Computed values

r2SCAN gives PdBaNaH$_{3}$ [P6$_{3}$/mmc] an energy spacing of the two uppermost valence bands of 0.50 eV.
r²SCAN+rVV10 gives ThCuRbTe$_{3}$ [Cmcm] an energy spacing of the two uppermost valence bands of 0.17 eV.
r²SCAN+rVV10 gives Au$_{3}$RbS$_{2}$ [P$\bar{3}$m1] an energy spacing of the two uppermost valence bands of 0.00 eV.
r2SCAN predicts that OsCs$_{3}$H$_{7}$ [Fmm2] has an energy spacing of the two uppermost valence bands of 0.00 eV.
r²SCAN+rVV10 predicts that tungsten(IV) selenide [P$\bar{6}$m2] has an energy spacing of the two uppermost valence bands of 0.05 eV.
r²SCAN+rVV10 gives Cd$_{4}$RbAsP$_{2}$ [R$\bar{3}$m] an energy spacing of the two uppermost valence bands of 0.00 eV.
r2SCAN gives ordered Cd$_{0.5}$Zn$_{0.5}$In$_{2}$O$_{4}$ [R3m] an energy spacing of the two uppermost valence bands of 0.00 eV.
r²SCAN+rVV10 predicts that Tl$_{3}$Cs$_{2}$Cl$_{5}$ [C2/m] has an energy spacing of the two uppermost valence bands of 0.17 eV.